{"compound": "Na2TlCl3", "space_group": "Immm", "method": "DFT (r2SCAN)", "formation energy [eV atom⁻¹]": -1.75}
{"compound": "AlN2Nb4Ru", "space_group": "P-6m2", "method": "DFT (r2SCAN)", "formation energy [eV atom⁻¹]": -0.71}
{"compound": "Y2TiInN", "space_group": "P4/mmm", "method": "hybrid DFT (HSE06)", "remark": "doubtful: it includes the strain energy of another functional's geometry", "formation energy [eV atom⁻¹]": -1.08}
{"compound": "AlCl8Cu2Sc", "space_group": "C2", "method": "DFT (r2SCAN)", "formation energy [eV atom⁻¹]": -1.56}
{"compound": "ordered Mg0.5Zn0.5KF3", "space_group": "Fm-3m", "method": "DFT (r2SCAN)", "formation energy [eV atom⁻¹]": -3.20}
{"compound": "sodium aluminum iodide (NaAlI4)", "space_group": "I-4", "method": "DFT (LDA)", "formation energy [eV atom⁻¹]": -1.24}
{"compound": "S4Sc2Ti", "space_group": "Cmmm", "method": "rVV10", "formation energy [eV atom⁻¹]": -1.88}
{"compound": "HgPb3S2Te2", "space_group": "P3m1", "method": "optB88-vdW", "remark": "doubtful: it includes the strain energy of another functional's geometry", "formation energy [eV atom⁻¹]": -0.29}
{"compound": "Cd3Mg3S4Te2", "space_group": "P3m1", "method": "DFT (r2SCAN)", "formation energy [eV atom⁻¹]": -1.03}
{"compound": "YAlC", "space_group": "Cmcm", "method": "OFR2", "formation energy [eV atom⁻¹]": -0.56}
{"compound": "Hg5Se2Te4Zn", "space_group": "P3m1", "method": "DFT (r2SCAN)", "formation energy [eV atom⁻¹]": -0.26}
{"compound": "Cl6HgPb", "space_group": "R-3", "method": "r2SCAN+D3(BJ)", "formation energy [eV atom⁻¹]": -0.80}
{"compound": "Al2Rh3Y", "space_group": "P6/mmm", "method": "DFT (LDA)", "formation energy [eV atom⁻¹]": -0.88}
{"compound": "S3SeTe2V3", "space_group": "Cm", "method": "DFT (LDA)", "remark": "doubtful: it includes the strain energy of another functional's geometry", "formation energy [eV atom⁻¹]": -0.75}
{"compound": "Ta2TiW3", "space_group": "P4/mmm", "method": "optPBE-vdW", "formation energy [eV atom⁻¹]": -0.04}
{"compound": "RuAsSe", "space_group": "P21/c", "method": "DFT (LDA)", "remark": "doubtful: it includes the strain energy of another functional's geometry", "formation energy [eV atom⁻¹]": -0.46}